r2SCAN+rVV10 run on bare, unpassivated (110) RuAl, surface Al atom (bonded to 6 Ru and 3 Al, and to N, C and Co of the adsorbate; 0.2 Å below the adsorbate-free surface's top heavy atom) beside intact adsorbed Co(CO)3(NO), adsorbed at an areal density of 1.00/nm² (remark: at best metastable, as a reacted form is lower) finished: smallest bond length d(Al–Ru) = 2.41 Å, Al-Ru bond length (max) = 2.71 Å, min. Al-Al bond distance = 2.82 Å, maximum Al–Al bond length = 2.90 Å, bond length between surface Al and adsorbate N = 2.12 Å, bond length between surface Al and adsorbate C = 2.33 Å